First-principles data

ScZn<sub>2</sub>Ga [P4/mmm], neutral missing Ga atom, 32-site supercell, all Δμ = 0 relative to the elemental phases | DFT (PBEsol) | formation enthalpy 1.91 eV
Ca<sub>2</sub>ZnO<sub>3</sub> [Immm], neutral missing O atom (site 2 of 2), 30-site supercell, all Δμ = 0 relative to the elemental phases | SevenNet-l3i5 (machine-learned potential) | formation enthalpy 5.08 eV
YGa<sub>2</sub>AlN<sub>4</sub> [Pmm2], neutral Y on the Ga site, 32-site supercell, all Δμ = 0 relative to the elemental phases | DFT (PBEsol) | formation enthalpy -1.55 eV
Si<sub>6</sub>CGe<sub>5</sub> [Pm], neutral missing Ge atom (site 5 of 5), 24-site supercell, all Δμ = 0 relative to the elemental phases | DFT (r2SCAN) | formation enthalpy 2.59 eV
Sn7Ge3Si4 [P1], neutral Ge vacancy (site 1 of 3), 42-atom cell, from the pure elements | MACE-MPA-0 (machine-learned potential) (remark: doubtful: a label or description may not fit the structure that was computed) | formation enthalpy 1.56 eV
In<sub>3</sub>Te [R-3m], neutral H interstitial defect, 28-site supercell, all Δμ = 0 relative to the elemental phases | DFT (LDA) | formation enthalpy 0.75 eV
NaAgC<sub>2</sub> [P4/mmm], neutral Ag on the Na site, 32-site supercell, all Δμ = 0 relative to the elemental phases | DFT (r2SCAN) | formation enthalpy 2.44 eV
Pt<sub>4</sub>PdS<sub>8</sub> [R-3m], neutral Pd self-interstitial, 26-site supercell, all Δμ = 0 relative to the elemental phases | DFT (PBEsol) | formation enthalpy -0.17 eV